First-principles data

| crystal | case | method | remark | relative energy of the final state (zero: separated neutral site and H₂ gas molecule) [eV] |
|---|---|---|---|---|
| a regular Hf-O bond near the interface of HfO2 on Si(001) | 1.7 Å into the amorphous HfO2 from interface 1, the upper (001) face of Si against HfO2, total charge 0, reaction: among the atoms of Hf-O + H2, a step that breaks Si-O and H-H and forms Si-H, O-Hf and O-H | RPBE | one path at one site in one model; an end point may not be fully relaxed; not checked against measurements | 2.01 |